Within the study of a magnetic slab (r2SCAN), Heusler Co2NbAl (Fm-3m) is found to have a surface moment enhancement Δm of the element with the largest magnetic moment of -0.24 Bohr magnetons.
Within the study of a magnetic slab (r2SCAN), Y2MnCo2 (Immm) is found to have a surface moment enhancement Δm of the element with the largest magnetic moment of 0.08 Bohr magnetons.
Within the study of a magnetic slab (r2SCAN), inverse Heusler Fe2CoGa is found to have a surface moment enhancement Δm of the element with the largest magnetic moment of 0.29 Bohr magnetons.
Within the study of a magnetic slab (r2SCAN), Mn2ZnGa (P4/mmm) is found to have a surface moment enhancement Δm of the element with the largest magnetic moment of 0.30 Bohr magnetons.